DFT results

amorphous InGaZnO4, reaction Ga-O + CH3OH → Ga-OCH3 + H-O of one molecule with one Ga-O bond, at one 1.86 Å bond picked as typical, with the attacked Ga bonded to 5 O, and the leaving O to 2 Ga, 1 In and 1 Zn at angles of 91°, 100° and 158° to the bond, in the product / r2SCAN+rVV10 (remark: a learned potential made the glass; other bonds change too; the attacked bond doesn't fully break) / distance between the attacked Ga and the leaving O: 2.11 Å / distance between the attacked Ga and the O of the molecule: 1.96 Å / distance between the attacking molecule's oxygen and the transferring hydrogen: 3.30 Å / distance between the leaving O and the transferred H: 0.97 Å